Calculated properties

* As substituting for Si at the Σ3 (111)[1-10] symmetric tilt grain boundary in diamond-cubic Si, most stable site, charge 0, one solute atom per 1.16 nm²: r²SCAN (remark: a carrier is delocalized, so it depends on the cell's size) d$_{min}$(As-Si) at the As solute 2.43 Å, Bader charge of the As solute -1.12 e, Voronoi volume of the As solute 21.4 Å3